| Formula | Case | Functional | Remark | Energy barrier relative to the adsorbed reactants [eV] | Energy of the transition state with respect to the infinitely separated reactants [eV] | Reverse activation barrier Ea,r with respect to the adsorbed products [eV] | Overall kinetic barrier (largest E_later − E_earlier over all pairs of states, counting desorption) [eV] |
|---|---|---|---|---|---|---|---|
| α-cristobalite SiO2(101) with 4.9 NH2 per nm² | reaction N-H* + BCl3 → N-BCl2* + HCl (first ligand exchange), 1.63 nm² cell | HSE06-D3(BJ)//r2SCAN+rVV10 with a CCSD(T) cluster correction | r2SCAN+rVV10 missed its lab check on barriers; the surface is metastable, as it has a lower form | 0.81 | -0.86 | 0.21 | 0.98 |